First-principles data

PET-OMAD-S (machine-learned potential) predicts that Rh4Y3Zr [P4/mmm] has a Hill-averaged shear modulus GH of 35.47 GPa, a modulus of elasticity (Hill average) of 96.91 GPa, a second-order elastic constant C11 of 161.6 GPa, a second-order elastic constant C12 of 101.9 GPa, a second-order elastic constant C13 of 99.28 GPa and a second-order elastic constant C33 of 160.8 GPa.
PET-OMAD-S (machine-learned potential) predicts that BaCu2Si [P63/mmc] has a Hill-averaged shear modulus GH of 24.55 GPa, a modulus of elasticity (Hill average) of 64.13 GPa, a second-order elastic constant C11 of 134.8 GPa, a second-order elastic constant C12 of 40.01 GPa, a second-order elastic constant C13 of 21.64 GPa and a second-order elastic constant C33 of 80.98 GPa.